DFT results

With SCAN+rVV10, we obtain for TlGe2Sb (space group I-42d) a density of states within about 0.2 eV of the Fermi level of 0.123 states/eV per atom.